Computed values

With transition-state theory on rev-vdW-DF2//r²SCAN+rVV10 (no better than guessing on published processes), we obtain for the initial uptake of (cyclopentadienyl)tris(dimethylamido)hafnium with no inhibitor on bare Cu(111) versus amorphous TiO2 with 4.1 OH per nm² (precursor at 10 Pa) (remark: this method missed its lab check on sticking probabilities; first steps on ideal surfaces, not a film's selectivity; one patch of a glass that a learned potential made; this approach missed its lab check on selectivity; uptake on Cu(111) may be too high; uptake on TiO2 may be too high) a lg of the substrate-to-substrate uptake rate ratio, Cu(111) divided by TiO2, T = 150 °C of -1.6, a lg of the substrate-to-substrate uptake rate ratio, Cu(111) divided by TiO2, T = 250 °C of -2.5 and a lg of the substrate-to-substrate uptake rate ratio, Cu(111) divided by TiO2, T = 350 °C of -3.1.